Calculated properties

TaF adsorbed on Al-terminated Al3Ta(110) precovered with 8.6 F per nm², 1.4 nm² cell; RPBE//rev-vdW-DF2 (remark: the same calculation in rev-vdW-DF2 missed its lab check on clean surfaces; the surface itself rearranges; the layer rearranges into a higher form than its reference, and a lower one may exist); E<sub>form</sub> (ref. Ta(s), HF(g), H<sub>2</sub>(g)) 0.85 eV; ΔE<sub>ads</sub> relative to the clean surface (positive = weaker adsorption) 1.10 eV
single Rh atom adsorbed at the B step edge (triangular microfacet) of Ir(111); RPBE (remark: the same calculation in r2SCAN+rVV10 missed its lab check on metal adatoms); atomic adsorption energy at the ascending step edge, relative to the free atom (negative if bound) -4.820 eV